Simulation summary

compound & case & method & remark & overall reaction energy, from the separated reactants to the product [eV] \\
\hline
Si(001)-(2×1):H surface, apart from the reacting sites & reaction Si2Cl6(g) → SiCl3* + SiCl3* (dissociative adsorption) at neighbouring atoms of two dimers in one row (bare Si and bare Si), 2.36 nm² simulation cell & ωB97M-V//r²SCAN+rVV10 & not checked against measurements & -3.54 \\